| Crystal | Symmetry | Functional | Remark | Result |
|---|---|---|---|---|
| HoMn3N3 | Cm | DFT (r2SCAN) | 4f moments left out | magnetic moment 0.0 μB per atom |
| cesium silver selenide (CsAg3Se2) | C2/m | r2SCAN+rVV10 | - | negative of the reaction energy for O2 uptake 3.07 eV per molecule; O2 uptake by weight in the first reaction step 1.6 % |